First-principles data

| formula | space group | method | formation energy from the elements [eV atom⁻¹] |
|---|---|---|---|
| InN4Sc3 | I4/mmm, #139 | PET-OMAD-S (machine-learned potential) | -1.49 |